First-principles data

1. MgO, germanium replacing magnesium: r2SCAN with HSE06 band edges (remark: the host's gap may be too narrow) transition level above valence band (+2/0) 4.01 eV, transition level below conduction band (+2/0) 2.52 eV
2. Ge, substitutional nitrogen dopant complexed with a substitutional silicon dopant, μ<sub>tot</sub>(q = +1) = 0 μB, μ<sub>tot</sub>(q = 0) = 1 μB: DFT-HSE06 transition level above valence band (+1/0) 0.12 eV, transition level below conduction band (+1/0) 0.68 eV
3. single Sb adatom on a freestanding 1T-SnSe<sub>2</sub> monolayer: rev-vdW-DF2 (remark: a shallow level, mostly set by the cell's size; depends on the cell's size; such values missed their lab check) transition level above valence band (+1/0) 0.39 eV, transition level below conduction band (+1/0) 0.32 eV, transition level relative to the vacuum level (+1/0) -5.78 eV
4. Sb adatom on free-standing monolayer 2H-WSe<sub>2</sub>: r2SCAN+rVV10+SOC (remark: such values missed their lab check) transition level above valence band (+1/0) -0.18 eV, transition level below conduction band (+1/0) 1.59 eV, transition level relative to the vacuum level (+1/0) -5.27 eV, transition level above valence band (0/-1) 1.58 eV, transition level below conduction band (0/-1) -0.17 eV, transition level relative to the vacuum level (0/-1) -3.50 eV
5. 4H-SiC (P63mc), interstitial H next to interstitial H, in its lowest form at each charge: DFT-HSE06 (remark: the pair may not be bound; not checked against measurements) transition level above valence band (0/-2) 2.81 eV, pressure coefficient of the transition level's height above the valence band (0/-2) 4 meV/GPa, pressure coefficient of the transition level's depth below the conduction band (0/-2) -1 meV/GPa
6. alpha-Si3N4 (P31c), O on N's site, on the 6c site with 3 Si neighbours at a mean 1.73 Å: r2SCAN with HSE06 band edges (remark: the host's gap may be too narrow; this method missed its lab check) transition level above valence band (+1/-1) 4.22 eV, transition level below conduction band (+1/-1) 1.91 eV
7. an extra Ru atom in organosilicate glass (SiCOH) with one methyl group to three Si, mean over cells' lowest sites: HSE06 on r2SCAN geometries (remark: not checked against measurements; the glass is a bond-switching model) transition level above valence band (+2/+1) 1.83 eV, transition level above valence band (+1/0) 3.48 eV, transition level above valence band (0/-1) 5.73 eV
8. alpha-quartz SiO<sub>2</sub>, lithium replacing silicon: DFT-HSE06 (remark: not converged with the cell's size; the host's gap may be too narrow) transition level above valence band (+3/+2) 1.62 eV, transition level below conduction band (+3/+2) 6.20 eV
9. ZrHfO<sub>4</sub> (P-1), arsenic replacing hafnium, chemically ordered alloy: DFT-HSE06 (remark: the host's gap may be too narrow; this method missed its lab check) transition level above valence band (+1/-1) 2.36 eV, transition level below conduction band (+1/-1) 3.09 eV
10. Na adatom on free-standing monolayer 2H-MoSe<sub>2</sub>: rev-vdW-DF2 (remark: depends on the cell's size; such values missed their lab check) transition level above valence band (+1/0) 1.11 eV, transition level below conduction band (+1/0) 0.38 eV, transition level relative to the vacuum level (+1/0) -4.42 eV
11. ZnSe, nickel replacing zinc: r2SCAN with HSE06 band edges (remark: less sure for a partly filled d or f shell; the host's gap may be too narrow; this method missed its lab check) transition level above valence band (+1/0) 0.27 eV, transition level below conduction band (+1/0) 2.15 eV, transition level above valence band (0/-1) 1.84 eV, transition level below conduction band (0/-1) 0.58 eV; vs experiment: ZnSe (F-43m): defect level above the valence band = 0.15 eV (for Ni, donor (0/+), substitutional on cation site), defect level above the valence band = 1.85 eV (for Ni, single acceptor (0/-))
12. GeSi<sub>3</sub> (P-4m2), cadmium replacing germanium, chemically ordered alloy: DFT-HSE06 (remark: a charge may not be stable; may be too deep; this method missed its lab check) transition level above valence band (-1/-2) 0.72 eV, transition level below conduction band (-1/-2) 0.21 eV
13. chlorine substituting for sulfur in a free-standing black-phosphorus-like puckered SnS monolayer: rev-vdW-DF2 (remark: such values missed their lab check) transition level above valence band (+1/-1) 1.46 eV, transition level below conduction band (+1/-1) 0.05 eV, transition level relative to the vacuum level (+1/-1) -3.33 eV
14. zinc-blende AlP (F-43m), copper in an interstitial position: DD-RSH-CAM + a hydrogenic model with r2SCAN's band mass (remark: a lower state may be missing; not converged with the cell's size; less sure for a partly filled d or f shell; this method missed its lab check) transition level above valence band (+1/0) 2.44 eV, transition level below conduction band (+1/0) 0.05 eV
15. zinc-blende GeSi (F-43m), vanadium replacing germanium: r2SCAN with HSE06 band edges (remark: less sure for a partly filled d or f shell; this method missed its lab check) transition level above valence band (0/-1) 0.12 eV, transition level below conduction band (0/-1) 0.97 eV
16. YAG (Al<sub>5</sub>Y<sub>3</sub>O<sub>12</sub>) (Ia-3d), tantalum replacing yttrium: G₀W₀@r2SCAN + r2SCAN relaxation energies (remark: spin-orbit coupling matters here, and is left out; less sure for a partly filled d or f shell; the host's gap may be too narrow; not converged with the cell's size; not checked against measurements) transition level above valence band (+2/+1) 3.93 eV
17. adsorbed Au atom on an isolated MoS<sub>2</sub> monolayer (2H polytype) with both in-plane lattice constants expanded by 4%: r2SCAN+rVV10+SOC (remark: such values missed their lab check) transition level above valence band (+1/0) 0.20 eV, transition level below conduction band (+1/0) 0.67 eV, transition level relative to the vacuum level (+1/0) -5.70 eV
18. single Ga impurity atom in H-free SiOC glass with 9% C, averaged over cells with only the lowest-energy site of each counted: PBEsol on r2SCAN geometries (remark: not checked against measurements; the glass is a bond-switching model) transition level above valence band (+1/0) 3.19 eV
19. Al<sub>7</sub>BN<sub>8</sub> (Cm), arsenic in an interstitial position, chemically ordered alloy: DFT-HSE06 (remark: a lower state may be missing; the host's gap may be too narrow; this method missed its lab check) transition level above valence band (+3/+2) 2.15 eV, transition level below conduction band (+3/+2) 2.90 eV, transition level above valence band (+2/+1) 2.42 eV, transition level below conduction band (+2/+1) 2.64 eV, transition level above valence band (-1/-2) 4.30 eV, transition level below conduction band (-1/-2) 0.75 eV
20. vanadium on W's site in free-standing monolayer WSSe (Janus 2H): r2SCAN+rVV10 (remark: such values missed their lab check) transition level above valence band (0/-1) 0.60 eV, transition level below conduction band (0/-1) 1.25 eV, transition level relative to the vacuum level (0/-1) -5.07 eV
21. α-BeO, gallium replacing beryllium: G₀W₀@r2SCAN + r2SCAN relaxation energies (remark: an unsure finite-size correction; the host's gap may be too narrow; not converged with the cell's size; not checked against measurements) transition level above valence band (-1/-3) 9.71 eV
22. Al<sub>7</sub>ScN<sub>8</sub> (Cm), iron in an interstitial position, chemically ordered alloy: r2SCAN with HSE06 band edges (remark: a lower state may be missing; less sure for a partly filled d or f shell; an unsure finite-size correction; the host's gap may be too narrow) transition level above valence band (+3/+2) 0.96 eV, transition level below conduction band (+3/+2) 4.38 eV
23. GaAs, phosphorus replacing gallium, minimum-energy configuration at every charge state: DFT-r2SCAN (remark: the same atoms are lower as another defect) transition level above valence band (+1/0) 0.75 eV, pressure coefficient of the transition level's height above the valence band (+1/0) -21 meV/GPa, pressure coefficient of the transition level's depth below the conduction band (+1/0) 132 meV/GPa
24. O_i defect in amorphous In-Ga oxide, cation ratio In:Ga = 2:1, at a site where it rests at charge 0 as a peroxide ion, with O bonded to Ga at 1.98 Å, In at 2.30 Å, In at 2.32 Å, and O bonded to Ga at 2.13 Å, In at 2.13 Å: DFT-HSE06 (remark: a learned potential made the glass; not checked against measurements, and a related check on crystals missed; one site in one model) transition level above valence band (0/-2) 1.50 eV